DFT results

compound; symmetry; method; bulk modulus [GPa]
monoclinic Bi3 Cs3 S3 Se2 Te1; Cm, no. 8; r2SCAN; 33